DFT results

According to hybrid DFT (HSE06), monoclinic ordered Cu2HgSi0.5Ge0.5S4 in Pm, No. 6 (remark: doubtful: it includes the strain energy of another functional's geometry) has an enthalpy of mixing ΔH_mix from the Pmn21 end members Cu2HgSiS4 and Cu2HgGeS4 of 0.411 meV per atom.